Computed values

At the RPBE//rev-vdW-DF2 level, the reaction Ru(Me-amd)(CO)* → Ru(CO)* + Me-amd* on Ru(10-11) (Me-amd: N,N'-dimethylacetamidinate) (remark: close to its periodic image, so may depend on the cell's size) shows an activation barrier relative to the adsorbed reactant of 0.08 eV.